Computed values

rev-vdW-DF2 gives GaN in P63/mmc (remark: doubtful: the result may have an error that comes from the set-up or the analysis) an elastic constant C11 of 336.1 GPa and an elastic constant C12 of 215.6 GPa. DFT-PBE gives CsTlPtCl3Br3 in R3m an elastic constant C11 of 12.56 GPa, an elastic constant C12 of 5.26 GPa, an elastic constant C13 of 4.40 GPa, an elastic constant C33 of 17.94 GPa and an elastic constant C44 of -0.96 GPa. DFT (LDA) predicts that Li2Be2SiS in P4mm (remark: doubtful) has an elastic constant C11 of 155.1 GPa, an elastic constant C12 of -1.56 GPa, an elastic constant C13 of 26.01 GPa, an elastic constant C33 of 103.4 GPa and an elastic constant C44 of -8.36 GPa. MACE-MPA-0 (machine-learned potential) gives lanthanum lutetium oxide in P3m1 an elastic constant C11 of 169.3 GPa, an elastic constant C12 of 150.2 GPa, an elastic constant C13 of 74.77 GPa, an elastic constant C33 of 147.1 GPa and an elastic constant C44 of 49.55 GPa. PET-OMat-S (machine-learned potential) gives Mn2AlNbS6 in R3 an elastic constant C11 of 65.12 GPa, an elastic constant C12 of 62.43 GPa, an elastic constant C13 of 16.81 GPa, an elastic constant C33 of 53.92 GPa and an elastic constant C44 of 15.77 GPa. DFT (r2SCAN) predicts that cubic argentous oxide has an elastic constant C11 of 84.32 GPa, an elastic constant C12 of 83.47 GPa and an elastic constant C44 of -1.60 GPa. MACE-MPA-0 (machine-learned potential) predicts that ZrSi3C4 in P3m1 has an elastic constant C11 of 164.4 GPa, an elastic constant C12 of 248.8 GPa, an elastic constant C13 of 92.56 GPa, an elastic constant C33 of 438.8 GPa and an elastic constant C44 of -6479 GPa. PET-OMat-S (machine-learned potential) gives AgCuNiAl in F-43m an elastic constant C11 of 134.0 GPa, an elastic constant C12 of 134.5 GPa and an elastic constant C44 of 71.36 GPa. revPBE+D3(BJ) gives As2STe2 in R3m an elastic constant C11 of 26.56 GPa, an elastic constant C12 of 126.8 GPa, an elastic constant C13 of 43.58 GPa, an elastic constant C33 of 81.70 GPa and an elastic constant C44 of 63.25 GPa. PET-OMat-S (machine-learned potential) predicts that ZnGeSi2N4 in I-4 has an elastic constant C11 of 250.6 GPa, an elastic constant C12 of 109.2 GPa, an elastic constant C13 of 136.2 GPa, an elastic constant C33 of 196.2 GPa and an elastic constant C44 of -98.93 GPa. DFT-PBE predicts that BaCdF4 in P4/mmm (remark: doubtful: the cell is unstable against strain in DFT) has an elastic constant C11 of 100.4 GPa, an elastic constant C12 of 55.05 GPa, an elastic constant C13 of 47.65 GPa, an elastic constant C33 of 131.4 GPa and an elastic constant C44 of -35.60 GPa. DFT (r2SCAN) predicts that Sc2BN3 in P-3m1 (remark: doubtful: the cell is unstable against strain in DFT) has an elastic constant C11 of 106.2 GPa, an elastic constant C12 of 468.3 GPa, an elastic constant C13 of 115.9 GPa, an elastic constant C33 of 492.7 GPa and an elastic constant C44 of -50.80 GPa.